| Compound | Case | Functional | Remark | Result |
|---|---|---|---|---|
| monoclinic HfO2 | nearest-neighbor Zr_{Hf}–Cu_{i} pair, charge 0, spin 1/2, about C1 symmetry, nucleus: O with 1 Cu at 1.95 Å and 3 Hf at 2.11 to 2.17 Å, 4.03 Å from the atom with the most spin | PBEsol on HSE06 geometries | this charge is never the stable one | isotropic ¹⁷O hyperfine constant A_iso -22.1 MHz; ¹⁷O anisotropic hfi parameter (A∥ − a)/2 -9.59 MHz; e²qQ/h for ¹⁷O -2.29 MHz; Voronoi spin population of the atom 0.061 electrons |
| α-Al2O3 | nearest-neighbor Cl_{O}–Y_{Al} pair, charge 0, spin 1/2, about C1 symmetry, nucleus: O with 3 Al at 1.79 to 1.90 Å and 1 Y at 2.09 Å, 2.09 Å from the atom with the most spin | r2SCAN on HSE06 geometries | this charge is never the stable one; in a test radical the isotropic part was over 25% off the all-electron value | isotropic ¹⁷O hyperfine constant A_iso -6.12 MHz; ¹⁷O anisotropic hfi parameter (A∥ − a)/2 -3.67 MHz |